DFT results

* titanium disilicide (space group Cmcm), interstitial N atom (N_i), energetically preferred site, N with 3 Si and 2 Ti neighbors: r²SCAN minimum N-Si distance 1.75 angstrom, minimum N-Ti distance 2.08 angstrom, distance from N to the nearest ideal Si lattice site 1.58 angstrom